Simulation summary

adsorbed CH3NCCH2 on Sc–Si-terminated ScSi(010) (lattice constants ordered c < a < b) was studied in RPBE//rev-vdW-DF2 (remark: the same calculation in rev-vdW-DF2 missed its lab check), where its binding energy to the surface (negative if bound) equals -1.61 eV and its E_form (ref. CH4(g), NH3(g), H2(g)) equals 3.76 eV.

H at an interstitial site in the Σ3(111)[1-10] symmetric tilt grain boundary of bcc Mo (areal density of 1 H per 0.17 nm² of interface, extension normal to the interface at 0 K, in-plane cell vectors frozen, 30-site bicrystal, minimum width 4.5 Å, interfaces 14 Å apart, strain relative to the H-free bicrystal length, tensile stress positive) was studied in DFT (PBEsol), where its normal component of stress at 16.5% extension equals 34.2 GPa.

Within r2SCAN meta-GGA, an O atom (bonded to 3 In and 1 Zn; 3.90 Å from the defect) at an O vacancy holding one H (charge +1; as H on metal; the missing O was bonded to 3 In and 1 Ga; nearest metals In at 2.2 Å, In at 2.2 Å, In at 2.3 Å, Ga at 2.4 Å and In at 3.1 Å) in non-crystalline In–Ga–Zn oxide with [In]:[Ga]:[Zn] = 4:1:1 (remark: not checked against measurements; a learned potential made the glass; without the cell's charged background, about 0.2 eV higher per unit of positive charge; with the core hole its sign may differ) is found to have an initial-state O 1s core-level binding energy shift relative to the O average in the defect-free film of 0.03 eV and an O 1s binding energy shift in the initial-state approximation, relative to the same atom without the defect of 0.09 eV.

Within ωB97M-V//ωB97X-D3(BJ), gaseous Ti(SMe)4 (name: tetrakis(methanethiolato)titanium) (remark: not checked against measurements) is found to have an IE_v of 8.72 eV, an adiabatic IP (cation undergoes rearrangement) of 8.07 eV, a vertical electron affinity of 1.67 eV, an AEA of 2.27 eV and an anion vertical electron detachment energy (VEDE) of 2.62 eV.

The reaction SiF4(g) → SiF3* + F* (dissociative adsorption; SiF3 goes to the C atom and F to the Si atom) at two bonded surface atoms (bare Si and bare C) on otherwise H-covered 4H-SiC(11-20) (1.07 nm² cell) was studied in r2SCAN+rVV10 (remark: this method missed its lab check on barriers), where its activation energy with respect to the adsorbed reactant equals 0.15 eV, its apparent barrier referenced to separated reactants equals -0.22 eV, its reverse activation energy equals 2.58 eV and its overall reaction barrier, maximum energy rise from any state to a subsequent state equals 0.15 eV.

Within transition-state theory on r2SCAN+rVV10, the reaction C4H12NOSi* + H2O → C4H13NOSi + OH* at a full inhibitor layer of bis(dimethylamino)dimethylsilane (bound by SiMe2(NMe2)2 + H* → SiC4H12N* + C2H7N; 3.1 per nm²) on amorphous Ta2O5 with 4.7 OH per nm² (1.27 nm² cell, gas at 10 Pa) (remark: this method missed its lab check on layers' densities and losses; one patch of a glass that a learned potential made; the slab has a lower form) is found to have an EA (Arrhenius) for volatile product desorption at 250 °C of 0.59 eV, a log10 of the product desorption prefactor in s⁻¹ (250 °C) of 18.1 and a log10 of the desorption rate constant of the gaseous product in s⁻¹ at 250 °C of 12.3.

a regular Si-Si bond near the interface of SiO2 on Si0.5Ge0.5(001) strained to Si (1.6 Å into the Si0.5Ge0.5 from interface 1, total charge 0, reaction: among the atoms of Si-Si + H2O, a step that breaks Si-Si and O-H and forms Si-O, Si-H and Si-O) was studied in HISS + transition-state theory with a kT/h prefactor (remark: one path at one site in one model; a more direct path may be much lower; not checked against measurements), where its log10 of the ZPE-corrected forward rate constant in s⁻¹ at 125 °C equals -20.1, its log10 of the ZPE-corrected forward rate constant in s⁻¹ at 400 °C equals -6.4, its log10(k_rev/s⁻¹) with zero-point energy correction at 125 °C equals -17.2 and its log10(k_rev/s⁻¹) with zero-point energy correction at 400 °C equals -4.7.

Within rev-vdW-DF2, aluminum substituted for one silicon atom 2.6 Å beneath the silicon-terminated (011) surface of RhSi with the MnP-type structure (b < a < c setting) is found to have a height of Al relative to the top atomic plane of the clean surface of -2.47 Å, an off-site displacement of Al of 0.10 Å, a r(Al–nearest Rh) of 2.44 Å, a r(Al–nearest Si) of 2.70 Å, a Bader net atomic charge Q(Al) of 1.91 e and a maximum displacement of the host atoms of 0.19 Å.